r²SCAN gives BaBi3(111) surface [No. 221] (5.8-Å-thick slab) (remark: doubtful) a density of electronic states g(E) within roughly 0.2 eV on either side of the Fermi level of 0.368 states/eV per atom.

r²SCAN predicts that a Sn atom occupying a Bi lattice site in In4BiTe2 [No. 141] (site fraction 1/4) (remark: doubtful) has a substitution energy E_sub of 0.21 eV.

HSE predicts that a neutral missing Se atom (site 2 of 2) in Pt4SSe2Te5 [No. 156] (36-atom cell, μ_i = μ_i(pure element)) (remark: doubtful: it includes the strain energy of another functional's geometry) has a defect formation energy of 1.61 eV.

PET-MAD-S 1.6 (machine-learned potential) predicts that an ultrathin sheet of AsP3 [No. 8] (layer count 1) (remark: doubtful: it includes the strain energy of another functional's geometry) has an E_f of 0.08 eV atom⁻¹.

DFT-LDA predicts that the (11-20) surface of MgCd3STe3 [P3m1] (11.1 Å film) has an IP of 5.55 eV.

HSE gives Ba2Sc2Sb2P(100) surface [No. 139] (4.9-Å-thick slab) a theoretical bandgap energy of 0.00 eV.

r²SCAN gives the (11-20) surface of HfInSe2 [R3m] (5.4 Å film) an electron work function of 4.17 eV.

GGA-PBEsol predicts that SrCa2Te3(001) surface [No. 71] (20.4-Å-thick slab) has an electron affinity of 3.25 eV.